interstitial O at the asymmetric 35.4° grain boundary (1 -4 1)/(-11 -4 5) (Σ27) in bcc Mo, site ranked 8 of 87 from the most stable by a learned potential, 0.79 solute atoms per nm² by PBEsol + Landauer transport (remark: the same calculation in r2SCAN missed its lab check on pure metals' clean boundaries) -> added area-specific resistance vs. the undoped boundary 0.037 fΩ m², AR 0.945 fΩ m², mean electron reflectance with the (1 -4 1) grain as the incident side 54.7 %, mean electron reflectance with the (-11 -4 5) grain as the incident side 54.0 %, Landauer conductance per unit cross-sectional area 0.5750 ×10¹⁵ S/m²
gaseous MoCp(OMe)2⁺, singlet, cation of: (cyclopentadienyl)dimethoxomolybdenum by r2SCAN-D4//ωB97X-D3(BJ) -> ΔE_elec(triplet − singlet) 0.11 eV
P21/c ZrO2 with 3.12% of the cations replaced by Al and 3.12% by Ta, cell and ions relaxed to zero stress, single Zr30AlTaO64 SQS cell by DFT (PBEsol) (remark: not checked against measurements) -> shortest edge length of the pseudo-cubic unit cell 5.112 Å, intermediate axis length of the pseudocubic unit cell 5.182 Å, longest cell edge in the pseudocubic setting 5.295 Å
SiH2I2(a) → SiH2I(a) + I(a) on the Si-terminated (111) face of TiSi2, Strukturbericht C54 by harmonic transition-state theory on r2SCAN+rVV10//rev-vdW-DF2 (remark: the same calculation in rev-vdW-DF2 missed its lab check on barriers; a pose with a barely broken bond is lower; it probably has a faster way to split) -> log10 of the forward rate coefficient in s⁻¹ at 200 °C 8.4, log10 of the forward rate coefficient in s⁻¹ at 300 °C 9.1, log10 of the forward rate coefficient in s⁻¹ at 400 °C 9.7
methylated amorphous SiO2 as a model for SiOCH, with 2.8 Si–CH3 nm⁻² and 1.4 OH nm⁻², PCl3 adsorbed, 1.45 nm² periodic slab, gas held at 10 Pa by transition-state theory on optB88-vdW//r2SCAN+rVV10 (remark: not checked against measurements; one patch of a glass that a learned potential made; the slab may have a lower form) -> log10 of the equilibrium fractional coverage by the intact molecule at 250 °C, ignoring reactions -6.1
initially bare Pt(111), after adsorbing 22.5 H per nm², 0.80 nm² cell by RPBE//r2SCAN+rVV10 (remark: a rebuilt layer, which a real surface needn't reach; r2SCAN+rVV10 missed its lab check on level shifts; r2SCAN+rVV10's magnetism here may be an artefact) -> electronic work function 4.71 eV, Φ(modified) − Φ(unmodified) -0.79 eV
amorphous InGaZnO4 (cooled at 3 K/ps), In atom (bonded to 4 O; 2.66 Å from the defect) at interstitial H (charge +1; as a hydroxyl; nearest metals Zn at 2.4 Å, Zn at 2.5 Å, In at 2.7 Å, Ga at 2.7 Å and Zn at 2.8 Å) by DFT (r2SCAN) (remark: not checked against measurements; a learned potential made the glass; includes a lasting rearrangement of the glass; without the cell's charged background, about 0.2 eV higher per unit of positive charge; with the core hole its sign may differ) -> initial-state contribution to the In 1s binding energy shift from the average over In atoms in the defect-free film 0.47 eV, In 1s BE shift (initial state only, same atom, defective minus pristine) 0.03 eV
zb-Zn0.67Mg0.33O:Y with Y on 4.17% of cation sites and compensating cation vacancies on 2.08%, cell and ions relaxed to zero stress, single Zn29Mg16Y2O48 SQS cell by DFT (r2SCAN) (remark: not checked against measurements) -> relative energy with respect to the wurtzite phase 44.5 meV per formula unit
Si3N4 (amorphous, 4.3 NH2 + 4.3 NH per nm²), C atom (in C9H10O2Ru; bonded to 3 H and C) of reacted RuCpEt(CO)2 (inserted into a surface Si-N bond), coverage 0.86 × 10¹⁴ cm⁻² by PBEsol ΔSCF on r2SCAN+rVV10 geometries (remark: not checked against measurements; one small patch, and a learned potential made the glass; the surface is metastable, as it has a lower form; other products may be lower) -> core-level C 1s binding-energy shift (relative to C bonded to 3 H and C in gaseous RuCpEt(CO)2) -1.85 eV
a-Al2O3 slab with 7.2 surface OH per nm², reaction O-H* + Mo(NMe2)4 → O-Mo(NMe2)3* + HNMe2 (Mo(NMe2)4 = tetrakis(dimethylamido)molybdenum) at a full inhibitor layer of bis(dimethylamino)dimethylsilane (bound by SiMe2(NMe2)2 + H* → SiC4H12N* + C2H7N; 1.8 per nm²), 1.11 nm² supercell by r2SCAN+rVV10 (remark: not checked against measurements; from a constrained structure, not a true saddle; one patch of a glass that a learned potential made; the slab has a lower form) -> saddle-point energy relative to the isolated reactants 0.29 eV, activation energy from the adsorbed state 0.91 eV, TS energy on the inhibited surface relative to that on the uninhibited surface, each at its best site 1.44 eV
zinc-blende GaAs in F-43m, Cr on Ga's site by r2SCAN with HSE06 band edges (remark: this method missed its lab check on levels) -> E_ZPL (hole capture, initial charge -1) 0.81 eV, reorganization energy for hole capture by the q = -1 defect 0.12 eV, average phonon energy for hole capture in charge state -1 22 meV, lower bound on the electron–phonon coupling strength (Huang–Rhys S) for hole capture at defect charge -1 5.5, classical NMP hole-capture barrier (initial charge state -1) 0.97 eV, emission linewidth at room temperature for hole capture by the -1 charge state 0.19 eV
aluminum–tin neutral-atom pair in isolation, energetically lowest electronic state obtained by scalar-relativistic r2SCAN -> energy spacing of the two most stable electronic configurations identified at an interatomic distance of 1.1 Å 0.28 eV, energy spacing of the two most stable electronic configurations identified at an interatomic distance of 1.2 Å 0.49 eV, energy spacing of the two most stable electronic configurations identified at an interatomic distance of 1.3 Å 0.69 eV, energy spacing of the two most stable electronic configurations identified at an interatomic distance of 1.4 Å 0.89 eV, energy spacing of the two most stable electronic configurations identified at an interatomic distance of 1.8 Å 0.86 eV, energy spacing of the two most stable electronic configurations identified at an interatomic distance of 2 Å 0.15 eV
substitutional Ni on the Se site in freestanding 2H-MoSe2 monolayer by r2SCAN+rVV10 (remark: such values missed their lab check) -> (2-/-) thermodynamic transition level above the valence band edge 2.28 eV, (2-/-) thermodynamic transition level below the conduction band edge -0.71 eV, CTL (-1/-2) w.r.t. vacuum -3.30 eV
interstitial O at the hcp Ru (12 -10 -2 3)/(-4 -6 10 13) asymmetric 53° boundary, site 83 of 161, sorted from most to least stable with an ML potential, 0.77 solute atoms nm⁻² by RPBE (remark: not checked against measurements) -> segregation energy E_seg, referenced to the lowest-energy site in bulk Ru (negative means segregation is favorable) -0.89 eV
Fd-3m Ge with [B_Ge] = 1.4×10²¹ cm⁻³ (3.12% of lattice sites), periodic charge-neutral doping, pristine r2SCAN lattice constants, SOC not included, using the L-valley conduction band edge by DFT (r2SCAN) (remark: not checked against measurements) -> number of mobile holes per impurity atom 1
bare Cu(111) surface, reaction [C2H3O2]* + Zr(NMe2)4 → NMe2* + [C2H3O2]Zr(NMe2)3* (Zr(NMe2)4 = tetrakis(dimethylamido)zirconium) at a full inhibitor layer of acetic acid (bound by AcOH → C2H3O2* + ½ H2; 6.7 per nm²), less one molecule per cell,, 1.48 nm² periodic slab, gas held at 10 Pa by transition-state theory on rev-vdW-DF2//r2SCAN+rVV10 (remark: not checked against measurements; from a constrained structure, not a true saddle; the product can fall back, so it assumes a further step that takes 1 s; the top may be a constrained point on the way into the layer; with estimated vibrations) -> log10 of the net rate per site in s⁻¹ at 150 °C, ignoring competing reactions -9.2, log10 of the net rate per site in s⁻¹ at 250 °C, ignoring competing reactions -10.8, log10 of the net rate per site in s⁻¹ at 350 °C, ignoring competing reactions -11.8